Computed values

| crystal | space group | case | functional | remark | result |
|---|---|---|---|---|---|
| trigonal InAl2P3 | P3m1, #156 | under uniaxial strain of -1% in the [1-100] direction | LAK | - | volume 22.5 A^3/atom |
| In5Al3N8 | C2/m | +1% biaxial strain in the (010) plane, other dimensions held | SCAN | - | electron effective mass m* 0.15 m_e |
| cubic Pd2AuIn | Fm-3m, #225 | under an applied pressure of 5 GPa | LDA | - | mean density of states in a window of roughly ±0.2 eV centred on E_F 0.364 states/eV per atom; average Fermi velocity 9.321 10⁵ m/s |
| orthorhombic MgPb | Pmma, #51 | biaxially strained by +3% in the (001) plane, cell otherwise fixed | revPBE | doubtful | mean density of states in a window of roughly ±0.2 eV centred on E_F 0.417 states/eV per atom |